[HSE06 on r2SCAN geometries] a-InGaZnO4 (cooling rate 270 K/ps), O atom (bonded to 1 In and 2 Ga; 3.83 Å from the defect) at an O vacancy holding one H (charge -1; as H on metal; the missing O was bonded to 2 In and 1 Ga; nearest metals In at 1.8 Å, Ga at 2.1 Å, In at 2.4 Å, In at 3.5 Å and Ga at 3.5 Å) (remark: such values missed their lab check; a learned potential made the glass; it may ionize in a larger cell; metals trap two of the electrons, and in HSE06 such forms are almost never as stable as charge +1): ¹⁷O quadrupole coupling C_Q (eQV_zz/h) = 4.54 MHz